DFT results

Crystal, Space group, Method, Remark, Result
PbSi3, No. 187, PET-MAD-S 1.6 (machine-learned potential), without LO-TO splitting, highest optical phonon frequency at Γ 467 cm⁻¹
TaPt6Si4, No. 187, mBEEF, -, volume 14.6 Å3/atom